DFT results

With GW (G0W0@HSE06), we obtain for Y6ScInN8 (P2/m) a calculated smallest direct gap of 1.461 eV and a median energy of the optical transitions of 6.148 eV.

With HSE06, we obtain for LiZnCdGaSe4 (I-4) (biaxially strained by +2.25% in the (110) plane) a calculated smallest direct gap of 2.310 eV, a hole mass (harmonic mean over directions) of 0.403 m_e, an energy relative to the unstrained cell of 6.378 meV/atom and a mean in-plane stress, positive in tension of 1.821 GPa.

Calculations on A-type Y2O3 (P-3m1) (-1% uniaxial strain along [11-20]) with HSE06 yield a calculated smallest direct gap of 6.081 eV, a hole mass (harmonic mean over directions) of 0.895 m_e, an energy relative to the unstrained cell of 0.321 meV/atom and a uniaxial stress, positive in tension of -0.715 GPa. As measured, unstrained Y2O3 (cubic, Ia-3) has a band gap of 5.6 eV.

With HLE17, we obtain for C7H3ClN2O2 (P-1) (pressure: 1.5 GPa) a calculated smallest direct gap of 2.623 eV.